| compound | symmetry | functional | calculated energy gap [eV] |
|---|---|---|---|
| BiCl6Tl | C2/m, No. 12 | vdW-DF3-opt2 | 1.58 |
| ScAl3O6 | R-3 | r2SCAN | 5.14 |
| Zr6CCl12 | R-3 | HSE06 | 0.99 |
| AlCuF6Tl2 | Fm-3m, No. 225 | r2SCAN | 1.64 |